Computed values

HSE06 ΔSCF on r2SCAN+rVV10 geometries run on α-cristobalite SiO2(101) slab with single (Q3) silanols at a coverage of 4.9 nm⁻², Cl atom (in Cl2H2MoO2; bonded to Mo) of the adsorbed product of the step O-MoCl3(OH)* + H2O → O-MoCl2(OH)2* + HCl (earlier: MoCl5 binds at O-H and loses Cl as HCl, then H2O replaces the grafted group's Cl with OH, releasing HCl), surface coverage 0.61 nm⁻² (remark: its lab check passed, but had no case like this; the product may have lower forms) finished: BE(Cl 2p3/2) relative to E_vac of the surface prior to adsorption (single-line experimental calibration) = 205.29 eV
PBEsol ΔSCF on r2SCAN+rVV10 geometries run on clean Ru(0001), Cl atom (in Cl3Hf; bonded to Hf, and to Ru of the surface; one of 2 alike) of the adsorbed product of the step HfCl4 → HfCl3* + Cl*, surface coverage 0.99 nm⁻² (remark: its lab check passed, but had no case like this; the product may have lower forms) finished: Cl 2p3/2 binding energy (referenced to the Fermi level, calibrated to one measured line) = 199.14 eV
r2SCAN ΔSCF on r2SCAN+rVV10 geometries run on amorphous Al2O3 with 7.2 F per nm², Cl atom (bonded to Si) of intact adsorbed SiH2Cl2, coverage 0.90 per nm² (remark: its lab check passed, but had no case like this; one small patch, and a learned potential made the glass; the surface is metastable, as it has a lower form) finished: BE(Cl 2p3/2) relative to E_vac of the surface prior to adsorption (single-line experimental calibration) = 206.57 eV
r2SCAN ΔSCF on r2SCAN+rVV10 geometries run on hydroxylated monoclinic HfO2(-111), with 2.3 terminal OH and 2.3 bridging OH per nm², Cl atom (bonded to Hf of the surface; accepting an H bond from O) of reacted Si(nPr)Cl3 (split into C3H7Cl2Si (on Hf and O) and Cl (on Hf)), coverage 0.76 per nm² (remark: its lab check passed, but had no case like this; other products may be lower) finished: BE(Cl 2p3/2) relative to E_vac of the surface prior to adsorption (single-line experimental calibration) = 202.83 eV
PBEsol ΔSCF on r2SCAN+rVV10 geometries run on hydroxylated anatase TiO2(001) at a terminal OH coverage of 4.7 nm⁻², Cl atom (in Cl3Ti; bonded to Ti, and to Ti of the surface) of the adsorbed product of the step O-H* + TiCl4 → O-TiCl3* + HCl, surface coverage 0.78 nm⁻² (remark: its lab check passed, but had no case like this; the real surface's full reconstruction is left out; the product may have lower forms) finished: BE(Cl 2p3/2) relative to E_vac of the surface prior to adsorption (single-line experimental calibration) = 204.16 eV
PBEsol ΔSCF on r2SCAN+rVV10 geometries run on Ir(111)-(2×2)-O (θ = 1/4, fcc sites), Cl atom (in AlCl2; bonded to Al, and to Ir of the surface) of reacted AlMeCl2 (split into AlCl2 (on Ir and O) and CH3 (on O)), surface coverage 0.98 nm⁻² (remark: its lab check passed, but had no case like this; other products may be lower) finished: Cl 2p3/2 binding energy (referenced to the Fermi level, calibrated to one measured line) = 198.50 eV
HSE06 ΔSCF on r2SCAN+rVV10 geometries run on bare GaAs (110) substrate, Cl atom (in ClMoO2; bonded to Mo) of the adsorbed product of the step MoO2Cl2 → MoO2Cl* + Cl*, surface coverage 0.74 nm⁻² (remark: its lab check passed, but had no case like this; the product may have lower forms; less sure, as electrons probably drifted into a level that the hole pulls down) finished: BE(Cl 2p3/2) relative to E_vac of the surface prior to adsorption (single-line experimental calibration) = 204.37 eV
RPBE ΔSCF on r2SCAN+rVV10 geometries run on clean Rh(111), Cl atom (bonded to Zr, and to Rh of the surface; one of 4 alike) of intact adsorbed ZrCl4, surface coverage 1.01 nm⁻² (remark: its lab check passed, but had no case like this) finished: Cl 2p3/2 binding energy (referenced to the Fermi level, calibrated to one measured line) = 198.36 eV
PBEsol ΔSCF on r2SCAN+rVV10 geometries run on dimerized (100) face of Si0.5Ge0.5, each dimer carrying OH on its silicon atom and H on its germanium atom, with the OH groups zigzagging from side to side along the row, Cl atom (in Cl3Hf; bonded to Hf; accepting an H bond from O; one of 3 alike) of the adsorbed product of the step O-H* + HfCl4 → O-HfCl3* + HCl, surface coverage 0.82 nm⁻² (remark: its lab check passed, but had no case like this; one random arrangement of the alloy; the product may have lower forms) finished: BE(Cl 2p3/2) relative to E_vac of the surface prior to adsorption (single-line experimental calibration) = 204.42 eV
PBEsol ΔSCF on r2SCAN+rVV10 geometries run on clean (010)-oriented NiSi surface (Pnma convention, b shorter than a and c), Cl atom (bonded to Si of the surface) of reacted MoCl5 (split into Cl4Mo (on Ni and Si) and Cl (on Si)), surface coverage 0.89 nm⁻² (remark: its lab check passed, but had no case like this; the thin slab distorts; the surface is metastable, as it has a lower form; other products may be lower) finished: Cl 2p3/2 binding energy (referenced to the Fermi level, calibrated to one measured line) = 198.49 eV
RPBE ΔSCF on r2SCAN+rVV10 geometries run on clean Mo(110), Cl atom (in Cl2Mo; bonded to Mo, and to Mo of the surface) of the adsorbed product of the step MoCl3* → MoCl2* + Cl* (earlier: MoCl5 dissociates at its bond to Cl, then the fragment gives Cl to the face), surface coverage 0.89 nm⁻² (remark: its lab check passed, but had no case like this; the product may have lower forms) finished: Cl 2p3/2 binding energy (referenced to the Fermi level, calibrated to one measured line) = 198.88 eV
HSE06 ΔSCF on r2SCAN+rVV10 geometries run on p(2×2) asymmetric-dimer reconstruction of clean Si(100), Cl atom (bonded to Si of the surface; one of 2 alike) of reacted GeCl4 (split into Cl2Ge (on Si) and 2 × Cl (on Si)), surface coverage 0.85 nm⁻² (remark: its lab check passed, but had no case like this; other products may be lower) finished: BE(Cl 2p3/2) relative to E_vac of the surface prior to adsorption (single-line experimental calibration) = 204.15 eV